Calculated properties

| crystal | symmetry | case | theory | remark | result | lab value |
|---|---|---|---|---|---|---|
| Cu3NbSe3Te | R3m | - | HSE06+BSE | - | Eb (lowest direct exciton) 0.335 eV | - |
| K2NbO6Ta | Cm | +2% uniaxial deformation along [001] | G0W0+BSE | - | Eb (lowest direct exciton) 0.509 eV; n_BSE(589 nm) 2.321 | KTa0.5Nb0.5O3 (alloy): refractive index = 2.275 (film, at 488 nm) |
| K3O4Sb | Imm2 | - | HSE06+BSE | - | Eb (lowest direct exciton) 1.748 eV; lowest dipole-allowed exciton energy 2.849 eV | - |
| NaLiWO4 | I-4 | on the lattice of NaLiCrO4 | G0W0+BSE | - | Eb (lowest direct exciton) 3.213 eV; lowest dipole-allowed exciton energy 5.376 eV; n_BSE(589 nm) 1.682 | - |
| hexagonal dilithium peroxide | P6_3/mmc | +0.75% uniaxial deformation along [1-100] | HSE06+BSE | - | Eb (lowest direct exciton) 2.571 eV | - |
| scandium orthoniobate (ScNbO4) | Cmmm | +1.6% strain along the [100] axis, no transverse cell relaxation | G0W0+BSE | - | Eb (lowest direct exciton) 0.580 eV; n_BSE(589 nm) 2.393 | - |
| F2O6P2Pb | P-3 | - | HSE06+BSE | - | Eb (lowest direct exciton) 1.806 eV; lowest dipole-allowed exciton energy 3.007 eV; n_BSE(589 nm) 1.831 | - |
| scheelite hafnium germanate | - | - | HSE06+BSE | - | Eb (lowest direct exciton) 0.446 eV; lowest dipole-allowed exciton energy 5.930 eV; n_BSE(589 nm) 2.106 | - |
| CH4N2O | Pnma | - | HSE06+BSE | - | Eb (lowest direct exciton) 2.688 eV; lowest dipole-allowed exciton energy 5.186 eV; n_BSE(589 nm) 1.693 | - |
| Mg6TiSe8 | Fm-3m | - | HSE06+BSE | - | Eb (lowest direct exciton) 0.421 eV; lowest dipole-allowed exciton energy 1.626 eV; onset energy of strong light absorption (abs. coeff. 10/μm) 1.522 eV | - |
| Y3ScO6 | R3 | +1.6% uniaxial strain along [0001] | HSE06+BSE | - | Eb (lowest direct exciton) 0.867 eV; lowest dipole-allowed exciton energy 5.641 eV; n_BSE(589 nm) 2.078 | - |
| F8TaTl | Amm2 | - | G0W0+BSE | - | Eb (lowest direct exciton) 1.163 eV; 589 nm reflectivity 7.041 %; 589 nm refractive index 1.722 | - |
| F6InTl | R-3 | in the BiTlF6 lattice | HSE06+BSE | - | Eb (lowest direct exciton) 1.199 eV; lowest dipole-allowed exciton energy 3.282 eV; n_BSE(589 nm) 1.682 | - |
| ZnGaF5 | Immm | -3% uniaxial strain along [100] | HSE06+BSE | - | Eb (lowest direct exciton) 1.329 eV; n_BSE(589 nm) 1.526 | - |
| C4H20B4Cl2N2O6 | P-1 | at p = 1 GPa | HSE06+BSE | - | Eb (lowest direct exciton) 2.293 eV; lowest dipole-allowed exciton energy 3.691 eV; n_BSE(589 nm) 1.706 | - |
| C2H6Hg | P2_1/c | +2.25% shear deformation between [001] and [010] | HSE06+BSE | - | Eb (lowest direct exciton) 1.332 eV; lowest dipole-allowed exciton energy 4.538 eV; n_BSE(589 nm) 1.899 | - |
| NaF5 | I41/amd | at 20 GPa | G0W0+BSE | doubtful: the k-mesh, or the interpolation on it, may be too coarse | Eb (lowest direct exciton) 0.285 eV; lowest dipole-allowed exciton energy 1.752 eV; onset energy of strong light absorption (abs. coeff. 10/μm) 1.521 eV | - |
| SrBi2SnO6 | R3 | -2.4% biaxial strain in the (10-10) plane | HSE06+BSE | - | Eb (lowest direct exciton) 0.451 eV; n_BSE(589 nm) 2.254 | - |
| Al2SeSCl2 | Pm | - | G0W0+BSE | - | Eb (lowest direct exciton) 0.540 eV; 589 nm reflectivity 11.04 %; 589 nm refractive index 1.995 | - |
| SiO2 | Cc | +4.5% shear strain between [010] and [001] | HSE06+BSE | - | Eb (lowest direct exciton) 1.373 eV; n_BSE(589 nm) 1.535 | unstrained SiO2 (tridymite, Cc): refractive index = 1.47 (at 589 nm, average over directions); unstrained SiO2 (α-quartz, P3121): exciton binding energy = 0.6 eV (single crystal, approximate, absorption edge minus first exciton peak) |
| C12H10Cl2HgN2O4 | P-1 | at 1 GPa | HSE06+BSE | - | Eb (lowest direct exciton) 1.046 eV | - |
| Cl3GeH4N | R3 | - | HSE06+BSE | - | Eb (lowest direct exciton) 0.670 eV; lowest dipole-allowed exciton energy 3.039 eV; onset energy of strong light absorption (abs. coeff. 10/μm) 2.892 eV; 589 nm reflectivity 12.40 %; 589 nm refractive index 2.087 | - |
| Ge2H4O2SSe | Pc | - | HSE06+BSE | - | Eb (lowest direct exciton) 0.606 eV; n_BSE(589 nm) 2.330 | - |
| Rb2MgIBr3 | Immm | at 3 GPa | G0W0+BSE | - | Eb (lowest direct exciton) 0.782 eV; lowest dipole-allowed exciton energy 5.845 eV; n_BSE(589 nm) 1.829 | - |